AM05 run on OsBaF6 (R-3, No. 148), (11-20)-oriented surface, thickness t = 3.7 Å finished: maximum local spin moment = 1.427 μ_B
LDA run on Ir8ZrY3 (Cm, No. 8), neutral Ir-site vacancy (V_Ir) (site 2 of 4), 36-atom cell, chemical potentials of the pure elements (remark: doubtful: it includes the strain energy of another functional's geometry) finished: formation energy = 2.89 eV
HSE06 run on Sn3ScMg2 (Cmmm, No. 65) finished: calculated electronic band gap = 0.00 eV
PBEsol run on Mo2Rh2Pt5 (C2/m) finished: lowest ω_opt(Γ) (< 0 if imaginary) = 95.81 cm⁻¹
r2SCAN+rVV10 run on Ru3CoAl4 (I4/mmm), (100) surface, 6.2 Å film finished: WF = 4.92 eV
HSE06 run on In4CuPt2 (R-3m, No. 166), (11-20)-oriented surface, thickness t = 10.7 Å (remark: doubtful: it includes the strain energy of another functional's geometry) finished: surface energy per unit area = 0.88 J m⁻²
LDA run on KBaSb (F-43m), Te substituting for Sb, 1 in 8 (remark: doubtful) finished: total spin moment m_s of the cell = 0.000 μ_B, maximum local spin moment = 0.000 μ_B
PBEsol run on In4ZnCa (Cmcm, No. 63), (110)-oriented surface, thickness t = 4.3 Å finished: DOS within ~0.2 eV of E_F = 0.530 states/eV per atom
PBEsol run on FeMnCaGe2 (I-4m2, No. 119) finished: DOS within ~0.4 eV of E_F = 0.602 states/eV per atom, electron spin polarization in an energy window around E_F = -30.80 %, maximum local spin moment = 2.214 μ_B
LAK run on HfMg2O4 (Fd-3m, No. 227), neutral Mg-site vacancy (V_Mg), 28-atom cell, chemical potentials of the pure elements (remark: doubtful: it includes the strain energy of another functional's geometry) finished: formation energy = 9.85 eV
HSE06 run on Mn2La3N5 (Immm, No. 71), (010)-oriented surface, thickness t = 3.7 Å (remark: not the ground state) finished: maximum local spin moment = 3.128 μ_B
HSEsol run on PuSb (Fm-3m), (001) surface, 12.3 Å film finished: DOS within ~0.2 eV of E_F = 0.125 states/eV per atom, electron spin polarization in an energy window around E_F = 68.29 %, maximum local spin moment = 4.880 μ_B